With r²SCAN+rVV10, we obtain for Fr2H2Po [C2/c] a mean Bader charge (Fr) of 0.72 e, a mean Bader charge (H) of -0.02 e and a mean Bader charge (Po) of -1.40 e.